Calculated properties

SrPd2GaSi (P4/nmm)
functional: optB88-vdW
near-Fermi-level density of states (DOS, window half-width ≈ 0.4 eV): 0.552 states/eV per atom

Co3Ir3WNb (Amm2), Ru_Ir (site 1 of 2), site fraction 1/12
functional: GGA-PBEsol
near-Fermi-level density of states (DOS, window half-width ≈ 0.4 eV): 0.738 states/eV per atom
spin polarization around the Fermi energy: -0.19 %
M_tot per cell: 0.371 Bohr magnetons
largest single-site spin moment (m_max): 0.126 Bohr magnetons

Ta2Si (I4/mcm), V substituting for Si, 1 in 8
functional: BEEF-vdW
near-Fermi-level density of states (DOS, window half-width ≈ 0.4 eV): 0.705 states/eV per atom

Al2Pt3Ca (P6/mmm), Sc_Ca, 16.7% Sc substitution
functional: GGA-PBEsol
near-Fermi-level density of states (DOS, window half-width ≈ 0.4 eV): 0.318 states/eV per atom

CuLaO3 (R-3c), P_Cu, site fraction 1/8
functional: HSEsol
remark: doubtful: the cells may differ in a second way, such as a distortion that only some of them made, so their differences needn't come from the stated change
near-Fermi-level density of states (DOS, window half-width ≈ 0.4 eV): 0.063 states/eV per atom

IrRu5 (P-62m), Ru_Ir^0, 36-atom supercell
functional: r²SCAN
near-Fermi-level density of states (DOS, window half-width ≈ 0.4 eV): 0.783 states/eV per atom

Ir5Mg2B2Ge (P4/mbm), Ga_B, site fraction 1/8
functional: r²SCAN
near-Fermi-level density of states (DOS, window half-width ≈ 0.4 eV): 0.168 states/eV per atom

TaWGe (P31m)
functional: GGA-PBEsol
near-Fermi-level density of states (DOS, window half-width ≈ 0.4 eV): 0.404 states/eV per atom